Formula & Space group & System & Method & Remark & Direction-averaged hole mass m$_{h}$ (harmonic mean) [m0] \\
\hline
rhombohedral LaLuAl$_{2}$O$_{6}$ & R32 & - & AM05 & - & 0.940 \\
monoclinic K$_{2}$CuF$_{4}$ & P2$_{1}$/c & - & r²SCAN+D3(BJ) & doubtful & 7.178 \\
Au2BiScO4 & P-3m1 & on the lattice of Au2BiGaO4 & PBEsol & - & 0.347 \\
SiGe9 & Imm2 & - & LDA & doubtful: the gap is so narrow that the bands may be inverted & 0.039 \\